SnO(010) surface (Pmn21), terminated by Sn over O, from the bulk band edges | r²SCAN+rVV10 | electron affinity 3.44 eV; vs measured: SnO (P4/nmm): electron affinity 3.8 eV (printed film about 4 nm thick, UPS)
orthorhombic PbCsBr3(010) surface (Pnma), terminated by a half-occupied layer of Pb over Br, from the bulk band edges | r²SCAN+rVV10 | electron affinity 2.76 eV
Ga3Fe(111) surface (P42/mnm), terminated by Ga over 2 Ga, from the bulk band edges | HSE06 hybrid DFT | electron affinity 3.73 eV
ZnLaAsO(10-14) surface (R-3m), terminated by ZnO over LaAs, from the bulk band edges | HSE06 hybrid DFT | electron affinity 2.39 eV
Ru2Ca2O7(101) surface (Ima2), terminated by a half-occupied layer of O over O and 2 O, from the bulk band edges | r2SCAN meta-GGA | electron affinity 5.07 eV
double perovskite MoMnBa2O6(111) surface, terminated by a half-occupied layer of Mn over BaO3, from the bulk band edges | r²SCAN+U | electron affinity 1.91 eV
Rh3Ca2O8(110) surface (C2/m), terminated by O over O and Ca, from the bulk band edges | r2SCAN meta-GGA | electron affinity 4.87 eV
Sr2Si5N8 (Pmn21), (100) surface, ending in half a plane of Si2N4 over Sr2Si3N4, from the bulk band edges | HSE06 hybrid DFT | electron affinity 1.64 eV
Ba3CaPdO6 (R-3c), (02-21) surface, ending in O over BaCa, from the bulk band edges | r2SCAN meta-GGA | electron affinity 2.10 eV
VTiO3(10-11) surface (R-3), terminated by O over V, from the bulk band edges | r²SCAN+U | electron affinity 2.85 eV
Ba3Sr3As2P4 (P-62m), (10-11) surface, ending in half a plane of Sr over Ba, from the bulk band edges | HSE06 hybrid DFT | electron affinity 1.80 eV
Fe2Se3O12(10-1) surface (P21/c), terminated by 3 O over O, Se and O, from the bulk band edges | HSE06 hybrid DFT | electron affinity 7.23 eV